When N at the O position (site 1 of 4) in monoclinic CdZn6O7 (C2) (with 14.3% nitrogen) is calculated with r²SCAN, the total spin moment ms of the cell is 1 Bohr magnetons and the max. atomic spin moment ms is 0.556 Bohr magnetons. When Cl substituting for S in Cu2ZnSiS2Se2 (C2) (25% Cl) is calculated with TASK, the total spin moment ms of the cell is 1 Bohr magnetons and the max. atomic spin moment ms is 0.295 Bohr magnetons. We ran BEEF-vdW on Te substituting for In (site 1 of 2) in monoclinic InVO4 (C2/m) (25% Te) and found that its total spin moment ms of the cell is 0.994 Bohr magnetons and its max. atomic spin moment ms is 0.381 Bohr magnetons. We ran GGA-PBEsol on Y at the Sr position in cubic perovskite SrSiO3 (on 1 of 8 sublattice sites) (remark: doubtful) and found that its total spin moment ms of the cell is 0.406 Bohr magnetons and its max. atomic spin moment ms is 0.023 Bohr magnetons. When the neutral As vacancy (site 3 of 4) in rhombohedral Ga7AlP4As4 (R3m) (simulation box of 48 atoms) is calculated with MS0 (remark: doubtful), the total spin moment ms of the cell is 1 Bohr magnetons. When a neutral Zn vacancy (site 2 of 5) in Cd2Zn5S6Te (R3m) (42-atom cell) is calculated with r²SCAN (remark: doubtful: the moment doesn't fit the electron count, so bands are partly filled on this k-mesh), the total spin moment ms of the cell is 1 Bohr magnetons and the max. atomic spin moment ms is 0.251 Bohr magnetons. When the neutral Mn vacancy in monoclinic Li2ScMnSe4 (P2/m) (simulation box of 32 atoms) is calculated with HSE12s, the total spin moment ms of the cell is 9 Bohr magnetons and the max. atomic spin moment ms is 4.276 Bohr magnetons. When the neutral Ba vacancy in trigonal BaSr2S3 (P-3m1) (simulation box of 24 atoms) is calculated with HSE (remark: doubtful), the total spin moment ms of the cell is 2 Bohr magnetons. We ran r2SCAN+D3(BJ)-ATM on F at the O position in rhombohedral Sr3CaIrO6 (R-3c) (on 1 of 24 sublattice sites) and found that its total spin moment ms of the cell is 3 Bohr magnetons and its max. atomic spin moment ms is 0.507 Bohr magnetons. We ran r²SCAN on a neutral native Na interstitial in monoclinic NaBiZr2O6 (C2/m) (simulation box of 30 atoms) and found that its total spin moment ms of the cell is 1 Bohr magnetons and its max. atomic spin moment ms is 0.154 Bohr magnetons. When Cl at the O position (5-fold site) in orthorhombic CaVO3 (with 4.17% chlorine) is calculated with HSE, the total spin moment ms of the cell is 9 Bohr magnetons and the max. atomic spin moment ms is 1.175 Bohr magnetons. We ran rMS-RPBEl on Ni substituting for Co in Li2CoCrO4 (P2/m) (1 in 8) and found that its total spin moment ms of the cell is 1.035 Bohr magnetons and its max. atomic spin moment ms is 2.746 Bohr magnetons. When Rb substituting for Ba (site 1 of 2) in Ba2WO5 (Pnma) (1 in 8) is calculated with MS0, the total spin moment ms of the cell is 1.003 Bohr magnetons and the max. atomic spin moment ms is 0.232 Bohr magnetons. We ran r2SCAN+rVV10 on Cu at the Mn position in tetragonal Sr2MnTe2F2 (P-4m2) (on 1 of 4 sublattice sites) (remark: doubtful: the moment doesn't fit the electron count, so bands are partly filled on this k-mesh) and found that its total spin moment ms of the cell is 4.199 Bohr magnetons and its max. atomic spin moment ms is 4.392 Bohr magnetons. We ran HSE on Zr at the Lu position (site 2 of 3) in rhombohedral Lu2Te3 (R-3) (on 1 of 12 sublattice sites) (remark: doubtful) and found that its total spin moment ms of the cell is 0.500 Bohr magnetons and its max. atomic spin moment ms is 0.279 Bohr magnetons. We ran r²SCAN on Ni at the Si position in X1-Lu2SiO5 (on 1 of 4 sublattice sites) and found that its total spin moment ms of the cell is 2 Bohr magnetons and its max. atomic spin moment ms is 1.220 Bohr magnetons. We ran vdW-DF-C09 on As at the S position (site 1 of 3) in wurtz-stannite Ag2CdSiS4 (on 1 of 16 sublattice sites) and found that its total spin moment ms of the cell is 0.927 Bohr magnetons and its max. atomic spin moment ms is 0.391 Bohr magnetons. When P at the O position (4-fold site) in orthorhombic perovskite ZnGeO3 (on 1 of 24 sublattice sites) is calculated with r²SCAN, the total spin moment ms of the cell is 1 Bohr magnetons and the max. atomic spin moment ms is 0.345 Bohr magnetons. We ran N12 on Mo at the Sc position (site 1 of 2) in orthorhombic Sc2S3 (Fddd) (on 1 of 16 sublattice sites) and found that its total spin moment ms of the cell is 3.003 Bohr magnetons and its max. atomic spin moment ms is 1.996 Bohr magnetons. We ran r²SCAN on P at the S position (next to 1 Ag, 1 Ge and 2 Rh) in orthorhombic AgRhGeS4 (Imma) (on 1 of 16 sublattice sites) (remark: doubtful: the moment doesn't fit the electron count, so bands are partly filled on this k-mesh) and found that its total spin moment ms of the cell is 0.546 Bohr magnetons and its max. atomic spin moment ms is 0.101 Bohr magnetons. We ran r²SCAN on Cl substituting for Se (next to 1 Be) in MgBeSe2 (Cm) (1 in 24) and found that its total spin moment ms of the cell is 1 Bohr magnetons and its max. atomic spin moment ms is 0.192 Bohr magnetons. We ran r²SCAN on Eu at the Y position in monoclinic BaYF5 (C2/c) (on 1 of 4 sublattice sites) and found that its total spin moment ms of the cell is 6 Bohr magnetons and its max. atomic spin moment ms is 5.963 Bohr magnetons. When the neutral Cl vacancy in monoclinic MnN4H8Cl2 (C2/m) (simulation box of 45 atoms) is calculated with PBEsol+SOC, the total spin moment ms of the cell is 13.99 Bohr magnetons, the max. atomic spin moment ms is 4.433 Bohr magnetons and the maximum absolute site-resolved orbital moment m_orb is 0.026 Bohr magnetons. We ran r2SCAN+rVV10 on P at the O position in spinel GeCu2O4 (I41/amd) (on 1 of 16 sublattice sites) (remark: doubtful: the moment doesn't fit the electron count, so bands are partly filled on this k-mesh) and found that its total spin moment ms of the cell is 0.875 Bohr magnetons and its max. atomic spin moment ms is 0.677 Bohr magnetons. When Rb substituting for Ba (9-fold site) in Ba3Sc4O9 (R-3m) (16.7% Rb) is calculated with mBEEF (remark: doubtful: the moment doesn't fit the electron count, so bands are partly filled on this k-mesh), the total spin moment ms of the cell is 0.875 Bohr magnetons and the max. atomic spin moment ms is 0.136 Bohr magnetons. We ran r²SCAN on a neutral Rb vacancy in KRbU2O6 (Fm-3m) (40-atom cell) and found that its total spin moment ms of the cell is 7 Bohr magnetons and its max. atomic spin moment ms is 0.774 Bohr magnetons. When Bi at the Te position (next to 1 V and 2 Zr) in rhombohedral Zr3VTe8 (R-3m) (on 1 of 16 sublattice sites) is calculated with HSE06+D3(BJ), the total spin moment ms of the cell is 3.353 Bohr magnetons and the max. atomic spin moment ms is 2.138 Bohr magnetons. We ran TASK on neutral H at an interstitial site in Han purple (BaCuSi2O6) (I4/mmm) (simulation box of 40 atoms) and found that its total spin moment ms of the cell is 5 Bohr magnetons and its max. atomic spin moment ms is 0.883 Bohr magnetons. We ran HSE on neutral B at an interstitial site in tetragonal CrPd14Ga (P4/mmm) (simulation box of 32 atoms) (remark: doubtful) and found that its total spin moment ms of the cell is 3.317 Bohr magnetons. When Pt at the vanadium position in scheelite-type LuVO4 (I41/a) (on 1 of 4 sublattice sites) is calculated with GGA-PBEsol, the total spin moment ms of the cell is 1 Bohr magnetons and the max. atomic spin moment ms is 0.316 Bohr magnetons. When Sb substituting for Si in Ba3SiO5 (P-43m) (1 in 4) is calculated with DFT-LDA, the total spin moment ms of the cell is 0.997 Bohr magnetons and the max. atomic spin moment ms is 0.133 Bohr magnetons. When Hf at the Mg position in zincblende MgTe (on 1 of 16 sublattice sites) is calculated with GGA-PBEsol (remark: doubtful: the moment doesn't fit the electron count, so bands are partly filled on this k-mesh), the total spin moment ms of the cell is 1.756 Bohr magnetons and the max. atomic spin moment ms is 0.889 Bohr magnetons.